First-principles data

Formula	Symmetry	Method	Result
La6BiAs3Te2	C2/m, no. 12	r²SCAN+rVV10	field gradient Vzz (Bi) 3.95 ×10²¹ V/m²; field gradient's asymmetry (Bi) 0.37; quadrupole coupling size (Bi) 40.4 MHz; highest NQR line (Bi) 6.65 MHz; field gradient Vzz (Te) -1.41 ×10²¹ V/m²; field gradient's asymmetry (Te) 0.79
C10H5ClO3	P-1, no. 2	r²SCAN+rVV10	field gradient Vzz (Cl) 34.7 ×10²¹ V/m²; field gradient's asymmetry (Cl) 0.13; quadrupole coupling size (Cl) 68.5 MHz; highest NQR line (Cl) 34.4 MHz
AgZr2TeO8	C2/m	DFT-r2SCAN	field gradient Vzz (Te) -6.31 ×10²¹ V/m²; field gradient's asymmetry (Te) 0.67
LaVON	P4/nmm	DFT-r2SCAN	field gradient Vzz (N) 2.00 ×10²¹ V/m²; field gradient's asymmetry (N) 0.00; quadrupole coupling size (N) 0.987 MHz; highest NQR line (N) 0.740 MHz
FrOH·H2O	Amm2, no. 38	DFT-r2SCAN	field gradient Vzz (Fr) -3.38 ×10²¹ V/m²; field gradient's asymmetry (Fr) 0.83
K2AgSbBr6	P21/c, no. 14	r²SCAN+rVV10	field gradient Vzz (K) -0.60 ×10²¹ V/m²; field gradient's asymmetry (K) 0.22; quadrupole coupling size (K) 0.879 MHz; highest NQR line (K) 0.443 MHz; field gradient Vzz (Ag) 1.41 ×10²¹ V/m²; field gradient's asymmetry (Ag) 0.71
ScZr2TaC4	P2/m	DFT-r2SCAN	field gradient Vzz (Sc) -0.38 ×10²¹ V/m²; field gradient's asymmetry (Sc) 0.79; quadrupole coupling size (Sc) 2.01 MHz; highest NQR line (Sc) 0.402 MHz; field gradient Vzz (Ta) -8.18 ×10²¹ V/m²; field gradient's asymmetry (Ta) 0.61
YCu2In	P63/mmc, no. 194	DFT-r2SCAN	field gradient Vzz (Y) -0.85 ×10²¹ V/m²; field gradient's asymmetry (Y) 0.00; field gradient Vzz (Cu) -1.12 ×10²¹ V/m²; field gradient's asymmetry (Cu) 0.00; quadrupole coupling size (Cu) 5.97 MHz; highest NQR line (Cu) 2.99 MHz
Ba2CoO4	Pnma	r²SCAN+U	field gradient Vzz (Co) 2.81 ×10²¹ V/m²; field gradient's asymmetry (Co) 0.94; quadrupole coupling size (Co) 28.5 MHz; highest NQR line (Co) 5.54 MHz
Rh2IrIn4	R-3m	DFT-r2SCAN	field gradient Vzz (Rh) -1.34 ×10²¹ V/m²; field gradient's asymmetry (Rh) 0.00
Mg2NiP	Amm2, no. 38	DFT-r2SCAN	field gradient Vzz (Ni) -2.81 ×10²¹ V/m²; field gradient's asymmetry (Ni) 0.92; quadrupole coupling size (Ni) 11.0 MHz; highest NQR line (Ni) 6.23 MHz; field gradient Vzz (P) 1.26 ×10²¹ V/m²; field gradient's asymmetry (P) 0.72
Sc8CN3S4	R-3m	DFT-r2SCAN	field gradient Vzz (C) 0.18 ×10²¹ V/m²; field gradient's asymmetry (C) 0.00; field gradient Vzz (N) 0.23 ×10²¹ V/m²; field gradient's asymmetry (N) 0.71; quadrupole coupling size (N) 0.113 MHz; highest NQR line (N) 0.105 MHz
Co2Pd	P-3m1, no. 164	DFT-r2SCAN	field gradient Vzz (Co) -1.31 ×10²¹ V/m²; field gradient's asymmetry (Co) 0.00; quadrupole coupling size (Co) 13.3 MHz; highest NQR line (Co) 2.85 MHz; field gradient Vzz (Pd) 4.38 ×10²¹ V/m²; field gradient's asymmetry (Pd) 0.00
Ag4HfTe4	I-42m, no. 121	r²SCAN+rVV10	field gradient Vzz (Hf) 0.76 ×10²¹ V/m²; field gradient's asymmetry (Hf) 0.00; quadrupole coupling size (Hf) 61.6 MHz; highest NQR line (Hf) 13.2 MHz; field gradient Vzz (Te) -3.84 ×10²¹ V/m²; field gradient's asymmetry (Te) 0.56
NaTl2PaTe4	P2/m, no. 10	r²SCAN+rVV10	field gradient Vzz (Na) -0.132 ×10²¹ V/m²; field gradient's asymmetry (Na) 0.76; quadrupole coupling size (Na) 0.332 MHz; highest NQR line (Na) 0.182 MHz
LaMgRh2	P4/mmm, no. 123	DFT-r2SCAN	field gradient Vzz (La) 9.64 ×10²¹ V/m²; field gradient's asymmetry (La) 0.00; quadrupole coupling size (La) 48.0 MHz; highest NQR line (La) 10.3 MHz; field gradient Vzz (Mg) -0.87 ×10²¹ V/m²; field gradient's asymmetry (Mg) 0.00